DFT results

With r2SCAN meta-GGA, we obtain for a Zn atom (bonded to 5 O; 3.78 Å from the defect) at interstitial H (charge -1; as H on metal; nearest metals Zn at 1.7 Å, In at 1.9 Å, Zn at 2.6 Å, In at 3.2 Å and In at 3.3 Å) in amorphous In-Ga-Zn-O (In:Ga:Zn = 5:1:3) (remark: not checked against measurements; a learned potential made the glass; usually not the lowest form at this charge; includes a lasting rearrangement of the glass; without the cell's charged background, about 0.2 eV higher per unit of positive charge; with the core hole its sign may differ) a Zn 1s binding energy shift in the initial-state approximation, relative to the Zn mean in the pristine film of -0.14 eV and a Zn 1s binding energy shift without final-state effects, relative to the same atom in the absence of the defect of -0.15 eV.